Simulation summary

formula  symmetry  system  measured  theory  result
Mo2W  No. 164  +2.4% (0001) biaxial strain  -  EAM (force field)  lowest Γ-point phonon frequency excluding acoustic modes (imaginary reported as negative) 150.1 cm^-1
AuCu3-type ThSn3  Pm-3m  -3% biaxial strain in the (001) plane  -  DFT (r2SCAN)  lowest Γ-point phonon frequency excluding acoustic modes (imaginary reported as negative) 65.03 cm^-1
C2Mo3N2Nb  No. 6  -  -  DFT-LDA  lowest Γ-point phonon frequency excluding acoustic modes (imaginary reported as negative) 168.1 cm^-1
In2GaAlO6  Cm  -  -  MACE-MPA-0 (machine-learned potential)  lowest Γ-point phonon frequency excluding acoustic modes (imaginary reported as negative) 32.71 cm^-1
CoFe7  No. 71  -  -  MACE-MPA-0 (machine-learned potential)  lowest Γ-point phonon frequency excluding acoustic modes (imaginary reported as negative) 122.1 cm^-1
GaLuO3  No. 44  -  -  DFT (PBEsol)  lowest Γ-point phonon frequency excluding acoustic modes (imaginary reported as negative) -108.5 cm^-1
BiInSe2Te  No. 160  -  -  SevenNet-l3i5+D3(BJ) (machine-learned potential)  lowest Γ-point phonon frequency excluding acoustic modes (imaginary reported as negative) 41.68 cm^-1
alpha-quartz O2Si  No. 154  -  electronic permittivity = 2.4 (α-quartz)  DFT (PBE)  lowest Γ-point phonon frequency excluding acoustic modes (imaginary reported as negative) 112.5 cm^-1; average electronic part of the relative permittivity 2.418
Bi2Pd  I4/mmm  -  -  DFT-LDA  lowest Γ-point phonon frequency excluding acoustic modes (imaginary reported as negative) 45.37 cm^-1
ordered In0.75Ga0.25P  No. 115  +1.6% (001) biaxial strain, out-of-plane dimension fixed  -  GFN1-xTB (tight binding)  lowest Γ-point phonon frequency excluding acoustic modes (imaginary reported as negative) 56.29 cm^-1
In3Ga3P5As  P3m1  -  -  GFN1-xTB (tight binding)  lowest Γ-point phonon frequency excluding acoustic modes (imaginary reported as negative) 22.03 cm^-1
tetragonal SrC2  I4/mmm  +1.5% uniaxial strain along [110]  -  PBEsol+D4  lowest Γ-point phonon frequency excluding acoustic modes (imaginary reported as negative) 176.9 cm^-1